Calculated properties

r2SCAN+rVV10 gives the reaction SiH4(g) → SiH3* + H* (dissociative adsorption; SiH3 goes to the Al atom and H to the N atom) at two top atoms that face each other across a trough (bare Al and bare N) on bare AlN(101̄0) surface (1.23 nm² slab cell) a transition-state interatomic distance of the Si–Al bond made in the reaction of 2.84 angstrom, a transition-state interatomic distance of the H–N bond made in the reaction of 1.59 angstrom, a TS bond length of the Si–H bond that is cleaved of 1.71 angstrom and a lower bound on ν_imag at the transition state of 1023 1/cm.